the reaction MoCp(CO)2(NO)(g) + 6 O2(g) → Mo(s) + 7 CO2(g) + 5/2 H2(g) + NO(g)
functional: CCSD(T) with measured sublimation enthalpies
298 K reaction enthalpy: -25.48 eV

F transfer to the surface (TiF₄* → TiF₃* + F*) on the Si-terminated C54-TiSi₂(111) slab with a preadsorbed Si adlayer of 8.8 atoms nm⁻², 1.36 nm² cell
functional: harmonic transition-state theory on RPBE//rev-vdW-DF2
remark: DFT didn't follow the whole path; the saddle is mainly another motion than the bond's breaking; the reactant is unbound in this method, so this means little
log10 of the rate constant of the forward reaction in s⁻¹ at 200 °C: 3.2
log10 of the rate constant of the forward reaction in s⁻¹ at 300 °C: 4.7
log10 of the rate constant of the forward reaction in s⁻¹ at 400 °C: 5.7

free pair of neutral bromine and xenon atoms, lowest electronic state found, relative to the separate atoms
functional: scalar-relativistic ωB97M-V
remark: not checked against measurements
potential energy of interaction with the atoms 0.7 Å apart: 947.5 eV
potential energy of interaction with the atoms 0.8 Å apart: 578.8 eV
potential energy of interaction with the atoms 0.9 Å apart: 366.1 eV
potential energy of interaction with the atoms 1 Å apart: 241.9 eV
potential energy of interaction with the atoms 1.1 Å apart: 165.2 eV
potential energy of interaction with the atoms 1.2 Å apart: 114.9 eV

hcp Ru(0001) / one sheet of 2H-TaS2 / hcp Ru(0001) junction, listed from the bottom up, matched at 13:9:13 surface cells, strained by up to 1.3%, each crystal's close-packed rows turned from the last one's by 14° then 14°, taking the sheet's zigzag rows
functional: r2SCAN+rVV10
remark: an idealized interface
interlayer spacing (between the lower Ru and the 2H-TaS2): 2.22 Å
shortest Ru-S distance (between the lower Ru and the 2H-TaS2): 2.34 Å
shortest Ru-Ta distance (between the lower Ru and the 2H-TaS2): 3.67 Å

surface dissociation step TiH(NH₂)F* + * → Ti(NH₂)F* + H* on N/Ti-terminated TiN(100)
functional: optB88-vdW//rev-vdW-DF2
remark: the same calculation in rev-vdW-DF2 missed its lab check
forward activation barrier from the adsorbed reactant: 1.15 eV

GaAs (space group F-43m), interstitial Na at the extrinsic stacking fault on (111), charge +1
functional: PBEsol on rescaled r2SCAN geometries (VASP)
remark: not checked against measurements; uncertain by about 0.005 eV from the potential step across the fault
ΔE_seg (most stable site in or adjacent to the polar fault vs. the side where the guest is lower in energy, < 0 if bound): -0.419 eV

a-In–Ga–Zn–O with cation ratio In:Ga:Zn = 1:1:2, Zn atom (bonded to 4 O; 3.46 Å from the defect) at an O vacancy (charge 0; the missing O was bonded to 1 In, 1 Ga and 2 Zn; nearest metals Ga at 1.7 Å, Zn at 1.7 Å, In at 1.8 Å, Zn at 2.3 Å and In at 3.4 Å)
functional: DFT (r2SCAN)
remark: not checked against measurements; a learned potential made the glass; with the core hole its sign may differ
initial-state chemical shift of the Zn 1s binding energy from its mean in the defect-free film: -0.13 eV
initial-state Zn 1s core-level shift (CLS) from the same atom's binding energy in the pristine structure: 0.04 eV

H-transfer step from adsorbed SiH₃ to the Ru(0001) surface, SiH₃* → SiH₂* + H*
functional: RPBE//rev-vdW-DF2
forward activation barrier from the adsorbed reactant: 0.02 eV